Within r²SCAN+rVV10//rev-vdW-DF2, the reaction N2H4* → NH2NH* + H* on Ir(111) precovered with 1.2 (EtCp) per nm² (1.61 nm² cell) (remark: not checked against measurements) is found to have a reaction energy E_rxn, non-interacting separate adsorbates of -0.23 eV.

Within RPBE//rev-vdW-DF2, splitting of chemisorbed Rh(CH2CHCH2) into a rhodium adatom and adsorbed CH2CHCH2 on Rh(100) (remark: this method puts whole depositions too far uphill) is found to have a reaction energy E_rxn, non-interacting separate adsorbates of -0.03 eV.